- InGaZnO$_4$ in a low-density amorphous state at 4.75 g/cm³, Zn atom (bonded to 4 O at 1.88 to 2.18 Å), defect-free, quenched sample 8: HSE06 on r2SCAN geometries (remark: such values missed their lab check; a learned potential made the glass) C_Q(⁶⁷Zn) 44.6 MHz